Calculated properties

LDA predicts that the point defect I$_{\mathrm{Te}}$ (site 2 of 2) in SnPb$_4$Se$_2$Te$_3$ (C2/m, No. 12) (1 out of 9) (remark: doubtful: it includes the strain energy of another functional's geometry) has a substitutional energy of -0.32 eV.
r²SCAN predicts that Li substituting for Sn in alpha-PbO2-type SnO2 (Pbcn) (1 in 16) (remark: doubtful: the cell isn't fully relaxed) has a substitutional energy of 6.62 eV.
HSE06 gives Pd substituting for Sn in A15 V3Sn (Pm-3n) (1 in 8) a substitutional energy of 0.50 eV.
PET-OMat-S (machine-learned potential) gives the point defect Ca$_{\mathrm{Hf}}$ in 1T-HfTe$_2$ (P$\bar{3}$m1, No. 164) (1 out of 9) (remark: doubtful: it includes the strain energy of another functional's geometry) a substitutional energy of 0.14 eV.
LDA gives the point defect P$_{\mathrm{O}}$ (next to 2 Ta) in Ta$_2$Ca$_2$O$_7$ (Fd$\bar{3}$m, No. 227) (1 out of 28) (remark: doubtful: it includes the strain energy of another functional's geometry) a substitutional energy of 8.69 eV.
optB88-vdW predicts that the point defect S$_{\mathrm{C}}$ (site 2 of 5) in 15R-SiC (1 out of 35) (remark: doubtful: it includes the strain energy of another functional's geometry) has a substitutional energy of 3.57 eV.
rVV10 predicts that Cu substituting for Ag in AgS2 (Fmmm) (1 in 10) has a substitutional energy of -0.17 eV.
r²SCAN predicts that Ni substituting for Co in Heusler NbCo2Al (Fm-3m) (1 in 16) has a substitutional energy of -0.05 eV.
MS0 predicts that the point defect Se$_{\mathrm{As}}$ in Sr$_4$As$_2$Te (I4$_1$/amd, No. 141) (1 out of 8) (remark: doubtful: it includes the strain energy of another functional's geometry) has a substitutional energy of -0.75 eV.
rev-vdW-DF2 predicts that the point defect Ni$_{\mathrm{Pb}}$ in alpha-PbO (1 out of 16) (remark: doubtful) has a substitutional energy of 1.04 eV.
HSE06 predicts that the point defect Ga$_{\mathrm{Sc}}$ (next to 3 Se and 3 Te) in Sc$_3$Te$_2$Se$_2$ (P$\bar{1}$, No. 2) (1 out of 12) has a substitutional energy of 2.78 eV.
r2SCAN+D3(BJ) predicts that V substituting for Ta (12-fold site) in Ta3B2 (P4/mbm) (1 in 18) has a substitutional energy of -0.23 eV.
BLYP+D3 predicts that the point defect Cu$_{\mathrm{Cd}}$ (site 2 of 2) in Cd$_2$Ba$_2$As$_3$ (C2/m, No. 12) (1 out of 12) (remark: doubtful: it includes the strain energy of another functional's geometry) has a substitutional energy of 1.02 eV.
r2SCAN+SOC predicts that the point defect Ga$_{\mathrm{B}}$ in Pd$_{13}$B$_2$ (P$\bar{1}$, No. 2) (1 out of 4) (remark: doubtful: it includes the strain energy of another functional's geometry) has a substitutional energy of 1.01 eV.
HSE06 gives Tl substituting for Sn in La5Sn2O12 (C2/m) (1 in 4) (remark: doubtful: it includes the strain energy of another functional's geometry) a substitutional energy of 5.63 eV.
MACE-MPA-0 (machine-learned potential) predicts that the point defect Ta$_{\mathrm{Se}}$ in CuSeO$_4$ (C2/c, No. 15) (1 out of 6) has a substitutional energy of -6.30 eV.
AM05 predicts that the point defect Li$_{\mathrm{Al}}$ in rhombohedral AlBiO$_3$ (1 out of 8) (remark: doubtful: it includes the strain energy of another functional's geometry) has a substitutional energy of 5.72 eV.
r2SCAN+SOC predicts that the point defect Na$_{\mathrm{Cu}}$ in infinite-layer CuCaO$_2$ (1 out of 8) has a substitutional energy of -0.66 eV.
PET-OMat-S (machine-learned potential) predicts that the point defect Ag$_{\mathrm{In}}$ in InCu$_4$Dy (F$\bar{4}$3m, No. 216) (1 out of 4) has a substitutional energy of 0.06 eV.
MACE-MPA-0 (machine-learned potential) gives the point defect Al$_{\mathrm{Zn}}$ in ZnCuNiSr (R3m, No. 160) (1 out of 8) a substitutional energy of -0.49 eV.
PET-OMat-S (machine-learned potential) predicts that the point defect Mo$_{\mathrm{Ta}}$ (site 2 of 3) in V$_2$Ta$_3$Ti$_3$C$_4$ (P3m1, No. 156) (1 out of 12) has a substitutional energy of 1.11 eV.
r2SCAN+rVV10+SOC predicts that the point defect In$_{\mathrm{Pb}}$ (site 1 of 4) in Pb$_7$S$_5$Se$_2$ (C2/m, No. 12) (1 out of 21) (remark: doubtful: it includes the strain energy of another functional's geometry) has a substitutional energy of 0.10 eV.
vdW-DF predicts that Ta substituting for Zr in ZrHg (P4/mmm) (1 in 16) (remark: doubtful: it includes the strain energy of another functional's geometry) has a substitutional energy of 1.16 eV.
optB88-vdW predicts that the point defect Cd$_{\mathrm{Si}}$ in ZnCu$_2$SiS$_4$ (Pmn2$_1$, No. 31) (1 out of 4) (remark: doubtful: it includes the strain energy of another functional's geometry) has a substitutional energy of 1.49 eV.